RbInI4O12 (#5) by GLLB-SC (remark: doubtful) => electron effective mass m* 2.16 m₀
BiPTe2S4 (#1), P = 2 GPa by PBEsol (remark: doubtful: the cells may differ in a second way, such as a distortion that only some of them made, so their differences needn't come from the stated change) => electron effective mass m* 0.63 m₀